Computed values

Formula; System; Theory; Remark; Result
Ga on Si's site near the interface of amorphous SiO2 on amorphous InGaZnO4; 1.0 Å into the amorphous SiO2 from interface 2, at a site bonded to 4 O; TASK; "one site in one model; one charge is only metastable; the same calculation in HSE06 missed its lab check"; E(0/-1) − E_V, with E_V of amorphous InGaZnO4 -0.33 eV
N on O's site near the interface of amorphous Al2O3 on amorphous InGaZnO4; 1.8 Å into the amorphous InGaZnO4 from interface 2, at a site bonded to 2 In + 2 Zn; TASK; "one site in one model; includes a wider rearrangement of the stack; not converged with the cell's size; an unsure charge correction; the same calculation in HSE06 missed its lab check"; "E(+5/+4) − E_V, with E_V of amorphous InGaZnO4 1.23 eV; E(+4/-1) − E_V, with E_V of amorphous InGaZnO4 1.11 eV"